compound; system; functional; remark; TS energy vs. gas-phase reactant [eV]
the reaction CH3CH(CH3)OH* → CH3C(CH3)OH* + H* on Rh(111) precovered with 2.5 Me-amd per nm²; 1.57 nm² cell, Me-amd: N,N'-dimethylacetamidinate; r2SCAN+rVV10//rev-vdW-DF2; "the same calculation in rev-vdW-DF2 missed its lab check on clean surfaces' barriers; any barrier to entering the layer is left out; the slab's lower magnetic state isn't used"; 0.03
N2H4* → NH2NH* + H* on Mo(321) precovered with 12.6 NH/nm²; 1.11 nm² surface supercell; r2SCAN+rVV10//rev-vdW-DF2; "the same calculation in rev-vdW-DF2 missed its lab check on clean surfaces' barriers; any barrier to entering the layer is left out"; -0.66
CH3CH(CH3)OH* → CH3C(CH3)OH* + H* on Ru(0001) precovered with 2.0 CH2CHCHCH2/nm²; 1.02 nm² surface supercell; r2SCAN+rVV10//rev-vdW-DF2; "the same calculation in rev-vdW-DF2 missed its lab check on clean surfaces' barriers; any barrier to entering the layer is left out"; 0.06